fcc indium, germanium on a lattice site (Ge_In), substitution level 1/27; GGA-PBE; DOS within ~0.4 eV of EF 0.454 states/eV per atom